Simulation summary

r²SCAN predicts that Ga<sub>2</sub>LaPt [Cmmm] (-4.5% biaxial strain in the (010) plane) has a cell volume per atom of 20.0 Å^3/atom.